Simulation summary

Q: What does r²SCAN+D4 give for the (11-21) facet of trigonal niobium sulfide (Nb2S5) in P321 (remark: perhaps lowered by a distortion)?
A: The surface formation energy is 0.05 J m⁻².